{"formula": "Si(100)-(2×1):H surface (one H per dimer atom) after substitution of F for H at 6.8 sites/nm²", "case": "recoil ejection of SiF from the surface, single 8.461 eV recoil event, entire SiF fragment knocked perpendicularly away from the surface, initially held by 3 Si–Si bonds with its Si atom 1.51 Å lower than the highest atom, lateral cell area 1.18 nm², 0 K", "xc": "r2SCAN molecular dynamics", "sum of the sphere-projected local magnetic moments on the SiF at 103.52 fs [μB]": 0.00, "sum of the sphere-projected local magnetic moments on the SiF at 129.67 fs [μB]": 0.19}
{"formula": "α-cristobalite SiO2(101) at a coverage of 4.9 F/nm²", "case": "recoil ejection of SiF from the surface, recoil: 24.24 eV to whole SiF, direction: outward normal, Si-O bonds to surface: 3, depth of group's Si below highest atom: 1.45 Å, cell: 1.63 nm², temperature: 0 K, one trajectory", "xc": "r2SCAN molecular dynamics", "sum of the sphere-projected local magnetic moments on the SiF at 61 fs [μB]": 0.00, "sum of the sphere-projected local magnetic moments on the SiF at 74.42 fs [μB]": 0.11, "sum of the sphere-projected local magnetic moments on the SiF at 89.19 fs [μB]": 0.18}